Relaxed structures from a DFT study of interstitial H near the interface of ZrO2/SiO2 on Si(001)

They can include metastable forms and reference structures, such as a clean host or a free molecule. Learned potentials proposed many of the starting structures, and made any amorphous part.

A periodic cell (H5O130Si122Zr33, charge -1), relaxed in r2SCAN:
290
Lattice="10.8885 0 0 0 10.8885 0 1.0815 -0.3679 38.1182" pbc="T T T"
O 2.86 2.729 0.192
Si 4.042 3.853 0.307
O 8.313 8.102 0.257
Si 9.456 9.258 0.297
Si 1.592 1.734 0.438
Si 1.994 7.031 0.404
Si 4.098 9.372 0.445
Si 7.194 6.958 0.533
Si 7.514 1.783 0.553
Si 9.184 3.571 0.622
Si 2.823 0.044 1.635
Si 0.24 8.138 1.574
Si 8.478 0.017 1.734
Si 5.683 2.766 1.662
Si 3.03 5.454 1.748
Si 8.308 5.37 1.827
Si 5.629 8.187 1.777
Si 0.099 2.756 1.88
Si 4.274 1.369 2.994
Si 9.783 6.784 3.027
Si 1.529 9.524 3.026
Si 1.56 4.149 3.098
Si 7.032 9.569 3.074
Si 9.778 1.288 3.219
Si 6.926 4.085 3.183
Si 4.337 6.796 3.16
Si 5.627 0.021 4.412
Si 2.93 2.729 4.4
Si 2.909 8.183 4.419
Si 8.402 8.159 4.396
Si 8.348 2.696 4.473
Si 0.214 5.481 4.471
Si 0.253 10.829 4.52
Si 5.644 5.454 4.559
Si 1.606 1.364 5.816
Si 6.978 1.354 5.816
Si 4.249 4.072 5.832
Si 9.733 4.083 5.808
Si 1.566 6.838 5.816
Si 7.056 6.827 5.832
Si 4.284 9.536 5.795
Si 9.733 9.49 5.826
Si 8.36 -0.013 7.149
Si 2.949 0.011 7.193
Si 0.214 2.72 7.165
Si 5.634 2.723 7.173
Si 8.391 5.443 7.196
Si 2.908 5.463 7.168
Si 5.661 8.182 7.17
Si 11.091 8.152 7.198
Si 9.716 1.352 8.511
Si 1.56 4.107 8.53
Si 6.998 4.076 8.534
Si 4.293 6.801 8.527
Si 1.568 9.522 8.535
Si 7.025 9.537 8.542
Si 4.311 1.374 8.561
Si 9.742 6.8 8.575
Si 5.691 0.019 9.907
Si 11.055 -0.027 9.869
Si 8.348 2.7 9.89
Si 2.952 2.777 9.88
Si 5.647 5.439 9.9
Si 11.095 5.434 9.925
Si 2.949 8.173 9.893
Si 8.366 8.169 9.92
Si 1.557 1.374 11.12
Si 9.682 4.075 11.242
Si 4.35 9.531 11.237
Si 7.026 1.353 11.328
Si 4.316 4.1 11.316
Si 1.583 6.814 11.258
Si 6.987 6.806 11.268
Si 9.705 9.53 11.31
Si 2.962 0.077 12.448
Si 11.059 2.649 12.487
Si 8.334 5.449 12.626
Si 2.963 5.511 12.65
Si 11.109 8.166 12.624
Si 8.329 -0.043 12.741
Si 5.678 2.724 12.704
Si 5.677 8.179 12.671
Si 1.532 4.036 13.761
Si 1.665 9.601 13.798
Si 4.278 1.306 13.974
Si 9.779 1.318 13.984
Si 9.73 6.807 13.976
Si 7.009 4.112 14.09
Si 4.251 6.922 14.09
Si 7.001 9.476 14.198
Si 2.629 2.513 15.12
Si 10.939 5.178 15.122
Si 0.555 0.177 15.22
Si 8.723 2.956 15.26
Si 3.278 8.775 15.277
Si 5.097 10.398 15.286
Si 5.841 5.768 15.361
Si 8.243 7.843 15.507
O 1.566 1.387 15.645
O 9.846 4.077 15.72
O 7.059 6.761 15.808
H 0.849 5.814 16.192
O 3.066 3.31 16.46
O 8.184 2.183 16.593
O 11.208 10.252 16.623
H 5.375 -0.053 16.684
O 2.499 8.665 16.742
O 5.073 5.434 16.755
O 8.921 8.115 16.979
Si 1.295 9.374 17.607
O 6.489 3.615 17.884
Si 2.587 3.381 18.012
O 10.03 5.93 17.994
Si 7.852 2.758 18.08
O 1.066 3.991 18.091
Si 5.304 4.682 18.165
Si 9.788 7.518 18.235
O 11.234 8.246 18.264
O 9.23 3.502 18.545
O 2.654 1.905 18.637
O 3.827 4.214 18.676
Si 10.509 4.525 18.68
O 1.976 10.273 18.758
O 7.395 1.595 19.073
O 5.93 5.623 19.315
Si 2.072 0.766 19.62
O 9.001 7.76 19.649
O 0.568 1.259 19.988
O 6.611 10.153 20.043
O 10.76 4.803 20.235
Si 7.506 0.604 20.343
O 9.104 0.298 20.454
Si 6.388 5.272 20.837
O 2.957 0.597 20.949
Si 10.353 1.052 21.132
O 7.841 4.625 21.074
Si 9.223 8.054 21.244
Zr 5.959 8.889 21.412
O 5.311 4.22 21.475
O 6.372 6.744 21.525
O 10.431 9.001 21.527
O 3.265 5.796 21.709
O 7.085 1.232 21.754
O 10 2.454 21.919
Zr 9.735 4.498 21.857
O 4.101 8.279 21.867
O 9.365 6.658 22.117
O 7.89 8.655 22.061
O 2.908 3.178 22.225
O 1.53 7.692 22.235
Si 3.927 4.42 22.256
O 10.944 0.302 22.441
Si 3.015 7.219 22.429
O 5.275 10.393 22.677
Zr 3.249 1.08 22.884
O 11.315 4.799 23.175
Zr 0.681 9.264 23.174
Zr 7.599 6.712 23.371
O 2.565 9.997 23.397
Zr 6.557 0.898 23.675
O 4.945 2.055 23.705
O 1.617 1.813 23.79
O 3.872 4.681 23.897
O 6.473 5.114 23.869
O 8.868 4.89 23.952
Zr 10.441 1.562 24.096
O 8.412 2.022 24.096
O 3.348 7.261 24.097
O 5.878 7.697 24.067
Zr 1.902 3.831 24.219
Zr 4.406 9.265 24.264
O 11.447 7.875 24.745
Zr 10.44 6.039 24.762
O 8.726 7.468 24.856
O 10.658 10.62 24.858
O 6.261 10.143 24.981
Zr 7.519 3.658 25.061
Zr 5.032 6.011 25.069
O 3.774 0.376 25.218
O 11.038 3.12 25.349
O 1.415 5.504 25.466
O 6.586 1.686 25.702
O 5.63 4.101 25.947
O 2.761 3.053 25.977
Zr 4.628 2.275 26.139
Zr 2.087 7.326 26.105
O 3.702 8.756 26.14
O 6.704 6.285 26.426
O 8.597 9.725 26.63
O 9.849 6.033 26.651
O 3.749 6.096 26.665
Zr 8.315 7.56 26.901
Zr 10.496 10.408 26.921
Zr 6.771 10.59 26.903
O 1.498 0.81 26.982
O 8.062 3.711 26.957
O 1.291 9.123 27.034
Zr 3.032 10.463 27.041
O 9.964 1.466 27.11
Zr 1.015 2.764 27.256
O 4.808 0.644 27.538
O 6.458 8.754 27.745
Zr 6.532 4.804 27.932
O 5.103 3.169 28.144
O 1.528 6.701 28.068
O 9.961 7.994 28.173
O 7.397 1.026 28.332
O 10.449 3.929 28.304
Zr 8.939 2.479 28.514
O 2.355 3.818 28.454
O 8.119 6.082 28.592
Zr 3.275 5.711 28.676
Zr 10.084 5.896 28.826
O 5.321 6.085 29.037
O 10.626 10.364 29.035
H 3.573 7.646 29.071
Zr 0.856 8.551 29.144
O 2.711 9.875 29.071
Zr 5.711 1.69 29.406
O 0.93 1.912 29.505
O 7.307 3.419 29.537
Zr 5.603 8.135 29.501
O 5.431 10.484 29.883
O 3.772 1.549 30.074
Zr 2.383 3.003 30.349
O 11.084 6.996 30.309
O 9.286 1.889 30.443
O 2.903 5.143 30.557
O 7.221 8.052 30.566
Zr 3.615 10.397 30.73
Zr 10.917 0.521 30.76
O 9.566 4.661 30.921
O 0.945 9.402 31.077
O 4.466 8.54 31.189
O 5.857 2.538 31.432
Zr 7.933 3.284 31.549
O 1.959 0.917 31.808
O 1.07 3.716 31.848
Si 10.59 4.526 32.148
Si 7.647 8.4 32.077
O 3.522 3.415 32.269
O 7.086 4.974 32.285
O 9.138 7.902 32.343
Zr 11.135 7.921 32.323
O 7.442 9.975 32.4
O 9.881 0.084 32.46
O 2.409 7.249 32.483
Si 4.844 2.625 32.7
Zr 2.523 5.216 32.659
O 7.83 1.727 32.791
O 11.217 5.85 32.819
O 6.519 7.623 33.038
O 3.163 9.875 32.962
Si 8.39 0.244 33.06
O 4.265 1.146 33.097
Si 2.74 0.524 33.196
O 4.733 5.964 33.186
Zr 4.068 8.008 33.202
O 9.791 3.617 33.277
Si 6.378 5.965 33.314
O 5.451 3.326 34.052
O 11.159 8.729 34.161
O 1.912 0.833 34.516
O 2.408 5.209 34.639
O 8.208 0.054 34.69
O 7.169 5.815 34.741
Si 9.986 3.449 34.922
O 3.392 7.625 35.08
O 11.509 2.918 35.311
O 8.806 2.488 35.438
O 9.618 4.902 35.522
O 9.23 7.459 35.477
Si 1.956 1.991 35.65
O 3.492 2.562 35.559
Si 5.12 2.809 35.57
Si 10.728 8.132 35.579
Si 7.812 1.231 35.72
O 6.202 1.579 35.733
Si 8.465 6.047 35.692
Si 2.413 6.456 35.661
O 11.794 6.98 35.972
O 5.445 3.806 36.831
O 10.779 9.22 36.827
O 1.864 1.282 37.114
O 2.835 5.867 37.129
O 8.171 0.761 37.226
O 7.847 5.983 37.201
H 10.769 3.649 37.428
H 5.832 9.573 37.353
O 4.1 7.865 38.099

A periodic cell (H5O130Si122Zr33, net moment 1 μB), relaxed in r2SCAN:
290
Lattice="10.8885 0 0 0 10.8885 0 1.0815 -0.3679 38.1182" pbc="T T T"
O 2.852 2.732 0.154
O 8.32 8.111 0.231
Si 4.034 3.855 0.285
Si 9.455 9.274 0.328
Si 1.593 1.732 0.43
Si 1.998 7.052 0.41
Si 4.1 9.389 0.443
Si 7.196 6.973 0.523
Si 7.503 1.802 0.587
Si 9.178 3.579 0.628
Si 2.825 0.056 1.637
Si 0.242 8.149 1.585
Si 5.67 2.787 1.671
Si 3.032 5.46 1.736
Si 8.471 0.03 1.751
Si 8.305 5.385 1.821
Si 5.629 8.199 1.77
Si 0.102 2.763 1.87
Si 4.269 1.384 2.999
Si 9.779 6.793 3.029
Si 1.532 9.537 3.03
Si 1.56 4.158 3.089
Si 7.026 9.576 3.079
Si 9.782 1.302 3.221
Si 6.922 4.106 3.183
Si 4.339 6.804 3.152
Si 5.623 0.033 4.413
Si 2.926 2.742 4.401
Si 2.912 8.191 4.414
Si 8.4 8.17 4.399
Si 8.347 2.712 4.468
Si 0.214 5.489 4.466
Si 0.254 10.842 4.522
Si 5.643 5.471 4.56
Si 1.605 1.377 5.817
Si 6.979 1.367 5.811
Si 4.248 4.085 5.829
Si 9.732 4.095 5.804
Si 1.566 6.848 5.81
Si 7.055 6.84 5.834
Si 4.282 9.546 5.793
Si 9.732 9.502 5.824
Si 8.36 0.001 7.144
Si 2.948 0.022 7.19
Si 0.212 2.732 7.163
Si 5.635 2.734 7.168
Si 2.908 5.475 7.164
Si 8.392 5.454 7.193
Si 0.203 8.162 7.192
Si 5.66 8.195 7.169
Si 9.715 1.365 8.508
Si 1.56 4.12 8.524
Si 6.997 4.087 8.529
Si 4.292 6.813 8.524
Si 1.567 9.532 8.53
Si 7.026 9.551 8.537
Si 4.313 1.383 8.555
Si 9.742 6.812 8.569
Si 5.692 0.03 9.902
Si 11.054 -0.017 9.863
Si 8.346 2.712 9.885
Si 2.954 2.789 9.87
Si 11.096 5.447 9.919
Si 5.648 5.45 9.895
Si 2.949 8.184 9.889
Si 8.366 8.181 9.913
Si 1.56 1.384 11.109
Si 9.682 4.088 11.233
Si 4.352 9.54 11.232
Si 7.026 1.364 11.323
Si 4.317 4.109 11.308
Si 1.583 6.825 11.253
Si 6.988 6.819 11.26
Si 9.704 9.542 11.304
Si 2.966 0.09 12.438
Si 11.059 2.66 12.471
Si 2.964 5.519 12.641
Si 8.338 5.465 12.617
Si 11.109 8.179 12.617
Si 8.328 -0.033 12.735
Si 5.678 2.733 12.697
Si 5.679 8.187 12.668
Si 1.53 4.045 13.748
Si 1.668 9.614 13.785
Si 4.279 1.314 13.97
Si 9.784 1.33 13.97
Si 9.733 6.821 13.972
Si 7.012 4.125 14.075
Si 4.253 6.923 14.084
Si 7 9.487 14.195
Si 2.626 2.523 15.106
Si 10.942 5.19 15.113
Si 0.559 0.191 15.207
Si 8.73 2.974 15.235
Si 3.275 8.774 15.26
Si 5.091 10.403 15.283
Si 5.847 5.773 15.354
Si 8.241 7.853 15.501
O 1.568 1.399 15.653
O 9.849 4.091 15.72
O 7.06 6.771 15.805
H 0.85 5.818 16.19
O 3.065 3.343 16.439
O 8.184 2.201 16.568
O 11.199 10.252 16.605
H 5.365 -0.051 16.683
O 2.481 8.643 16.722
O 5.102 5.432 16.763
O 8.91 8.113 16.987
Si 1.284 9.363 17.576
O 6.497 3.6 17.927
Si 2.6 3.392 17.989
O 10.033 5.929 18.011
Si 7.869 2.749 18.06
O 1.077 3.991 18.106
Si 5.315 4.677 18.168
Si 9.781 7.517 18.233
O 11.219 8.258 18.272
O 9.241 3.491 18.549
O 2.687 1.904 18.591
O 3.834 4.217 18.676
Si 10.515 4.519 18.675
O 1.981 10.264 18.723
O 7.441 1.551 19.029
O 5.931 5.611 19.34
Si 2.084 0.766 19.552
O 8.991 7.745 19.66
O 0.585 1.282 19.923
O 6.657 10.115 20.017
O 10.753 4.789 20.244
Si 7.544 0.575 20.299
O 9.14 0.274 20.456
Si 6.391 5.228 20.849
O 2.961 0.586 20.894
Si 10.402 1.042 21.085
O 7.846 4.586 21.101
Si 9.199 8.021 21.253
Zr 5.978 8.842 21.357
O 5.321 4.171 21.492
O 6.37 6.688 21.569
O 10.396 8.975 21.566
O 7.103 1.221 21.703
O 3.283 5.763 21.735
O 10.039 2.431 21.911
Zr 9.742 4.495 21.859
O 4.134 8.245 21.962
O 9.339 6.629 22.13
O 7.866 8.623 22.075
O 2.892 3.153 22.21
O 1.544 7.664 22.223
Si 3.932 4.375 22.26
O 11.053 0.295 22.372
Si 3.019 7.179 22.456
O 5.333 10.335 22.632
Zr 3.199 1.032 22.82
O 11.322 4.837 23.195
Zr 0.682 9.226 23.161
Zr 7.586 6.65 23.401
O 2.568 9.963 23.351
Zr 6.604 0.867 23.607
O 4.932 1.986 23.674
O 1.631 1.812 23.805
O 3.885 4.605 23.914
O 6.474 5.025 23.938
Zr 10.444 1.56 24.002
O 8.873 4.875 23.992
O 8.428 2.015 24.065
O 3.337 7.207 24.126
O 5.886 7.631 24.128
Zr 1.885 3.834 24.215
Zr 4.429 9.213 24.216
O 11.452 7.836 24.748
Zr 10.433 6.019 24.817
O 10.626 10.617 24.787
O 8.719 7.438 24.888
O 6.27 10.14 24.948
O 3.747 0.305 25.149
Zr 7.527 3.623 25.128
Zr 5.041 5.95 25.11
O 10.999 3.121 25.299
O 6.615 1.672 25.641
O 1.383 5.475 25.56
Zr 4.57 2.196 25.851
O 2.73 3.035 25.979
O 5.579 4.03 26.088
Zr 2.132 7.319 26.115
O 3.716 8.758 26.137
O 6.699 6.268 26.458
O 3.739 6.023 26.637
O 8.637 9.705 26.645
O 9.801 6.018 26.731
Zr 10.525 10.466 26.849
Zr 6.835 10.625 26.847
Zr 8.28 7.539 26.91
O 1.484 0.811 26.96
O 8.014 3.733 27.023
O 1.25 9.139 26.986
Zr 3.043 10.48 27.013
O 9.928 1.493 27.061
Zr 0.942 2.767 27.2
O 4.717 0.845 27.476
O 6.485 8.815 27.69
Zr 6.457 4.81 28.042
O 1.903 6.934 28.169
O 7.326 1.052 28.314
O 10.369 3.901 28.303
O 9.951 7.863 28.339
O 2.191 3.833 28.418
Zr 8.875 2.43 28.511
Zr 3.408 5.515 28.641
O 7.998 6.124 28.69
O 4.749 3.823 28.858
Zr 9.908 5.791 28.887
O 5.209 6.451 29.008
O 2.77 9.71 29.016
O 10.623 10.365 28.969
Zr 0.845 8.547 29.079
Zr 5.599 1.887 29.293
O 0.874 1.898 29.51
O 7.308 3.442 29.542
Zr 5.792 8.352 29.556
O 5.409 10.504 29.822
O 3.681 1.518 30.002
Zr 2.33 3.01 30.294
O 11.3 6.784 30.299
O 9.241 1.844 30.444
H 1.245 6.218 30.37
O 2.588 5.298 30.508
O 7.431 8.231 30.538
Zr 10.875 0.49 30.736
Zr 3.61 10.393 30.675
O 9.598 4.632 30.933
O 11.749 9.321 31.03
O 4.436 8.497 31.101
O 5.894 2.462 31.417
Zr 7.927 3.217 31.568
O 1.912 0.851 31.766
O 1.091 3.653 31.91
O 3.614 3.506 32.08
Si 7.747 8.406 32.109
Si 10.612 4.487 32.179
O 7.085 4.934 32.252
O 9.216 7.833 32.35
Zr 11.205 7.934 32.438
O 9.907 0.077 32.478
O 2.42 7.249 32.503
O 7.496 9.943 32.525
Si 4.844 2.634 32.639
Zr 2.561 5.197 32.675
O 7.85 1.707 32.848
O 11.247 5.832 32.81
O 6.555 7.587 32.936
O 3.191 9.87 32.907
O 4.188 1.195 33.034
Si 8.439 0.241 33.133
Si 2.703 0.506 33.159
O 4.753 5.967 33.161
Zr 4.102 8.007 33.18
O 9.779 3.61 33.295
Si 6.404 5.942 33.279
O 5.41 3.329 34.01
O 11.176 8.804 34.198
O 1.89 0.806 34.489
O 2.428 5.224 34.636
O 7.207 5.835 34.698
O 8.289 0.069 34.758
Si 9.988 3.455 34.947
O 3.43 7.63 35.042
O 11.511 2.904 35.3
O 3.479 2.54 35.515
O 8.791 2.526 35.475
Si 5.107 2.799 35.539
O 9.648 4.93 35.51
O 9.255 7.483 35.455
Si 1.949 1.958 35.638
Si 10.739 8.169 35.615
O 6.201 1.577 35.677
Si 8.487 6.068 35.682
Si 2.441 6.477 35.66
Si 7.814 1.253 35.753
O 11.822 7.015 35.931
O 5.434 3.796 36.795
O 10.797 9.244 36.852
O 1.87 1.252 37.097
O 2.849 5.894 37.121
O 7.852 6.01 37.176
O 8.13 0.792 37.261
H 5.829 9.589 37.348
H 10.748 3.639 37.421
O 4.096 7.887 38.088

A periodic cell (H5O130Si122Zr33, charge -1), relaxed in r2SCAN:
290
Lattice="10.8885 0 0 0 10.8885 0 1.0815 -0.3679 38.1182" pbc="T T T"
O 2.879 2.723 0.199
O 8.334 8.105 0.249
Si 4.064 3.843 0.313
Si 9.482 9.257 0.286
Si 1.614 1.724 0.445
Si 2.017 7.025 0.406
Si 4.117 9.368 0.446
Si 7.218 6.958 0.526
Si 7.54 1.779 0.566
Si 9.206 3.567 0.629
Si 2.843 0.038 1.64
Si 0.26 8.133 1.57
Si 8.504 0.01 1.736
Si 5.703 2.759 1.668
Si 3.052 5.448 1.751
Si 8.326 5.369 1.825
Si 5.65 8.182 1.774
Si 0.119 2.751 1.884
Si 4.293 1.364 2.998
Si 9.801 6.782 3.026
Si 1.545 9.518 3.027
Si 1.58 4.146 3.099
Si 7.052 9.565 3.072
Si 9.798 1.283 3.223
Si 6.944 4.084 3.184
Si 4.357 6.793 3.16
Si 5.645 0.015 4.413
Si 2.947 2.724 4.402
Si 2.926 8.178 4.418
Si 8.418 8.155 4.396
Si 8.364 2.693 4.473
Si 0.23 5.477 4.47
Si 0.27 10.824 4.522
Si 5.661 5.451 4.56
Si 1.621 1.36 5.817
Si 6.994 1.351 5.815
Si 4.264 4.069 5.832
Si 9.748 4.08 5.807
Si 1.58 6.834 5.815
Si 7.071 6.824 5.833
Si 4.299 9.532 5.795
Si 9.747 9.486 5.826
Si 8.373 -0.016 7.148
Si 2.963 0.007 7.192
Si 0.227 2.715 7.164
Si 5.648 2.719 7.172
Si 8.405 5.439 7.195
Si 2.921 5.459 7.168
Si 0.216 8.147 7.197
Si 5.674 8.177 7.169
Si 9.727 1.349 8.511
Si 1.571 4.103 8.528
Si 7.009 4.072 8.533
Si 4.304 6.798 8.527
Si 1.579 9.518 8.534
Si 7.037 9.535 8.54
Si 4.322 1.371 8.559
Si 9.753 6.796 8.573
Si 5.701 0.015 9.904
Si 11.065 -0.032 9.868
Si 8.357 2.696 9.889
Si 2.961 2.773 9.878
Si 5.656 5.434 9.899
Si 11.104 5.429 9.923
Si 2.958 8.168 9.892
Si 8.375 8.165 9.917
Si 1.565 1.37 11.119
Si 9.69 4.071 11.24
Si 4.357 9.529 11.234
Si 7.033 1.349 11.326
Si 4.324 4.095 11.314
Si 1.59 6.809 11.256
Si 6.995 6.804 11.265
Si 9.713 9.526 11.308
Si 2.969 0.073 12.447
Si 11.064 2.644 12.484
Si 8.341 5.446 12.622
Si 2.969 5.506 12.647
Si 11.114 8.159 12.622
Si 8.334 -0.049 12.738
Si 5.684 2.719 12.702
Si 5.682 8.176 12.666
Si 1.535 4.032 13.759
Si 1.668 9.595 13.794
Si 4.283 1.303 13.975
Si 9.781 1.314 13.981
Si 9.733 6.802 13.976
Si 7.012 4.111 14.084
Si 4.253 6.921 14.084
Si 7.003 9.471 14.194
Si 2.627 2.506 15.117
Si 10.942 5.173 15.121
Si 0.554 0.169 15.215
Si 8.723 2.954 15.252
Si 3.279 8.771 15.276
Si 5.1 10.393 15.286
Si 5.838 5.765 15.354
Si 8.239 7.838 15.503
O 1.567 1.377 15.638
O 9.849 4.07 15.716
O 7.057 6.755 15.809
H 0.854 5.807 16.191
O 3.051 3.302 16.462
O 8.171 2.186 16.582
O 11.205 10.244 16.617
H 5.381 -0.06 16.684
O 5.056 5.43 16.74
O 2.497 8.66 16.741
O 8.916 8.118 16.973
Si 1.29 9.366 17.603
O 6.47 3.616 17.875
Si 2.566 3.374 18.012
O 10.017 5.926 17.978
Si 7.833 2.759 18.067
O 1.046 3.987 18.09
Si 5.28 4.679 18.152
Si 9.78 7.514 18.227
O 11.228 8.239 18.259
O 9.208 3.503 18.539
O 2.627 1.902 18.642
O 3.806 4.21 18.669
Si 10.489 4.524 18.674
O 1.968 10.265 18.757
O 7.375 1.593 19.055
O 5.895 5.625 19.304
Si 2.049 0.758 19.622
O 8.99 7.749 19.64
O 11.43 1.234 19.992
O 6.575 10.158 20.021
O 10.727 4.808 20.23
Si 7.481 0.601 20.322
O 9.075 0.279 20.433
Si 6.34 5.272 20.828
O 2.933 0.595 20.952
Si 10.313 1.039 21.125
O 7.794 4.632 21.07
Si 9.201 8.045 21.236
Zr 5.93 8.897 21.392
O 5.269 4.221 21.474
O 6.319 6.745 21.516
O 10.404 8.999 21.521
O 7.068 1.238 21.733
O 3.235 5.8 21.709
Zr 9.689 4.478 21.84
O 9.948 2.445 21.891
O 4.073 8.289 21.881
O 7.857 8.646 22.032
O 9.339 6.652 22.116
O 2.865 3.184 22.229
O 1.498 7.696 22.232
Si 3.89 4.423 22.265
Si 2.982 7.223 22.423
O 10.884 0.297 22.45
O 5.256 10.404 22.652
Zr 3.221 1.088 22.886
O 11.258 4.76 23.164
Zr 11.538 9.275 23.171
Zr 7.552 6.702 23.347
O 2.536 10 23.4
Zr 6.526 0.925 23.65
O 4.917 2.077 23.672
O 1.577 1.805 23.784
O 3.828 4.684 23.906
O 8.814 4.888 23.931
O 6.423 5.116 23.887
Zr 10.407 1.545 24.117
O 8.382 2.035 24.106
O 3.308 7.261 24.092
O 5.843 7.697 24.061
Zr 1.857 3.822 24.218
Zr 4.391 9.268 24.236
Zr 10.391 6.043 24.719
O 11.394 7.883 24.729
O 8.676 7.484 24.819
O 6.248 10.166 24.95
O 10.658 10.614 24.884
Zr 7.478 3.678 25.079
Zr 4.988 6.027 25.084
O 3.768 0.394 25.195
O 11.007 3.092 25.37
O 1.366 5.509 25.409
O 6.545 1.719 25.69
O 2.723 3.051 25.988
O 5.58 4.131 25.975
Zr 2.053 7.321 26.046
O 3.71 8.751 26.113
Zr 4.598 2.309 26.165
O 6.652 6.313 26.434
O 9.76 6.005 26.593
O 8.575 9.763 26.584
O 3.689 6.119 26.683
Zr 6.761 -0.258 26.864
Zr 8.29 7.599 26.863
O 1.481 0.784 26.988
O 7.988 3.746 26.985
O 1.324 9.093 27.024
Zr 10.49 10.35 26.96
Zr 3.039 10.465 27
O 9.949 1.429 27.168
Zr 0.989 2.736 27.273
O 4.796 0.668 27.534
O 6.474 8.799 27.732
O 1.373 6.598 27.949
Zr 6.474 4.878 27.961
O 9.964 8.031 28.063
O 5.077 3.2 28.18
O 7.372 1.046 28.32
O 10.421 3.933 28.285
Zr 8.907 2.501 28.506
O 2.31 3.832 28.472
O 8.081 6.126 28.587
Zr 3.141 5.741 28.697
Zr 10.075 5.922 28.743
O 5.193 6.266 28.994
O 2.816 9.836 29.007
Zr 0.976 8.479 29.123
O 10.703 10.313 29.052
Zr 5.712 1.703 29.41
O 0.95 1.898 29.508
H 2.843 7.515 29.514
O 7.287 3.436 29.556
Zr 5.735 8.24 29.555
O 5.459 10.464 29.898
O 3.783 1.51 30.081
O 11.034 7 30.268
O 9.289 1.859 30.416
Zr 2.41 2.979 30.363
O 2.95 5.073 30.577
O 7.352 8.117 30.561
Zr 10.943 0.499 30.74
Zr 3.602 10.361 30.719
O 9.579 4.622 30.93
O 1.072 9.37 31.062
O 4.491 8.509 31.164
O 5.877 2.499 31.449
Zr 7.959 3.265 31.548
O 1.992 0.888 31.813
O 1.092 3.681 31.855
Si 10.615 4.503 32.145
Si 7.718 8.399 32.111
O 3.539 3.37 32.3
O 7.106 4.952 32.275
Zr 11.197 7.908 32.299
O 9.918 0.05 32.446
O 9.194 7.884 32.385
O 2.448 7.216 32.481
O 7.478 9.961 32.452
Si 4.871 2.59 32.72
Zr 2.551 5.18 32.666
O 7.88 1.714 32.802
O 11.26 5.834 32.786
O 6.556 7.598 33.003
O 3.197 9.845 32.962
Si 8.442 0.235 33.077
O 4.299 1.113 33.126
Si 2.772 0.495 33.203
O 4.769 5.943 33.199
Zr 4.097 7.979 33.2
O 9.827 3.611 33.295
Si 6.413 5.944 33.309
O 5.486 3.304 34.062
O 11.215 8.709 34.145
O 1.94 0.81 34.521
O 2.433 5.192 34.646
O 8.281 0.057 34.709
O 7.217 5.809 34.728
Si 10.024 3.446 34.935
O 3.428 7.607 35.077
O 11.544 2.903 35.321
O 8.837 2.496 35.461
O 9.664 4.903 35.532
O 9.269 7.459 35.467
O 3.526 2.537 35.567
Si 5.154 2.787 35.579
Si 10.769 8.127 35.566
Si 7.855 1.228 35.734
O 6.241 1.562 35.741
Si 1.988 1.968 35.654
Si 8.508 6.046 35.687
Si 2.445 6.443 35.663
O 11.829 6.975 35.974
O 5.474 3.789 36.837
O 10.812 9.215 36.815
O 1.892 1.262 37.119
O 2.866 5.857 37.132
O 8.206 0.754 37.239
O 7.876 5.986 37.191
H 10.792 3.639 37.433
H 5.848 9.571 37.355
O 4.118 7.861 38.101
